First-principles data

Crystal  System  Theory  Remark  Filled Kohn-Sham defect level relative to the conduction band minimum (charge 0) [eV]
vacant O site in amorphous InGaZnO4  O-site coordination 1 In + 1 Ga + 2 Zn, mean of 5 sites  hybrid DFT (HSE06)  a learned potential made the glass; probably too shallow; leaves out levels buried in the valence band; some of its traps are shallow in r2SCAN, and may ionise in a larger cell  -1.28